DFT results

crystal	space group	system	method	remark	E_form [eV atom⁻¹]	lab value
W2S3Se	Cm	sheet, 1 layer	PBE+D3(BJ)	-	-0.74	-
W₆C₅	C2/m, No. 12	-	MACE-MPA-0 (machine-learned potential)	-	0.11	-
WMoSe₃Te	Pmn2₁, No. 31	ultrathin sheet, 1L	r²SCAN+rVV10	doubtful: it includes the strain energy of another functional's geometry	-0.47	-
Fe2Ni2B3	C2/c	-	DFT (LDA)	doubtful: it includes the strain energy of another functional's geometry	-0.26	-
CuPt-ordered InGaSb₂	R3m, No. 160	-	DFT (LDA)	doubtful: it includes the strain energy of another functional's geometry	-0.11	-
Sn₂GeSi	R3m, No. 160	-	MACE-MPA-0 (machine-learned potential)	-	0.14	-
KLaSiCO₆	Pmn2₁, No. 31	-	DFT-PBEsol	-	-2.42	-
YSc₄N₅	I4/m, No. 87	-	LAK	doubtful: it includes the strain energy of another functional's geometry	-2.00	-
Ti3Co3GeSi2	P-62m	-	DFT (LDA)	doubtful: it includes the strain energy of another functional's geometry	-0.81	-
W₃Se₅S	-	ultrathin sheet	SevenNet-0 (machine-learned potential)	-	-0.68	-
AgAuCuSn	P3m1, No. 156	-	DFT-PBEsol	-	0.06	-
Ta₃In₅	Im3̄m, No. 229	-	DFT-r2SCAN	doubtful: it includes the strain energy of another functional's geometry	0.46	-
CdSn₃O₄	Amm2, No. 38	ultrathin sheet, 1L	DFT (LDA)	-	-1.12	-
ZrMoTe8	P422	-	DFT-PBEsol	-	-0.37	-
MgCd₃Hg₂Zn₂Te₈	C2, No. 5	-	PET-OMat-S+D3(BJ) (machine-learned potential)	-	-0.34	-
spinel MgRh2O4	Fd-3m	-	DFT-PBE	-	-1.30	-
Bi2Sb4Se9	-	sheet	optB88-vdW	-	-0.22	-
MgZnSc₄O₈	F4̄3m, No. 216	-	DFT-PBEsol	-	-3.19	-
WMoO₆	Pm, No. 6	ultrathin sheet, 1L	rev-vdW-DF2	-	-2.12	-
Ba2SnTiO6	P4mm	-	DFT-PBE	-	-2.64	-
Cd₂HgSe₂S	P3m1, No. 156	-	DFT-PBEsol	-	-0.46	-
Sb2S3	R-3m	-	PBE+D3	-	-0.27	Sb2S3 (Pnma): formation enthalpy = -141.8 kJ/mol (298 K)
Mg5HgSTe5	Cm	-	DFT-PBE	doubtful: it includes the strain energy of another functional's geometry	-0.82	-
HfCoNiSi₂	I4̄m2, No. 119	-	RPBE	doubtful: it includes the strain energy of another functional's geometry	-0.70	-
Cr₂Te₃	R3̄, No. 148	-	DFT-PBEsol	-	-0.13	-
rhombohedral Bi₂Te₃	R3̄m, No. 166	ultrathin sheet, 1L	DFT-PBEsol	doubtful: it includes the strain energy of another functional's geometry	-0.17	-
Ba2LaNbO6	C2/m	-	SevenNet-l3i5 (machine-learned potential)	-	-2.98	-
Zr₂TiPtSi₄	Pm, No. 6	-	PET-OMat-S (machine-learned potential)	-	-0.65	-
AgAlSSe	Cc, No. 9	-	PET-OMAD-S+D3(BJ) (machine-learned potential)	-	-0.64	-
InGa₃O₆	R3, No. 146	-	SCAN	doubtful: it includes the strain energy of another functional's geometry	-2.01	-
Tl2AgTiF6	Fm-3m	-	SevenNet-l3i5 (machine-learned potential)	-	-2.30	-
Cu₅AuSn₂	Amm2, No. 38	-	r²SCAN+SOC	doubtful: it includes the strain energy of another functional's geometry	0.03	-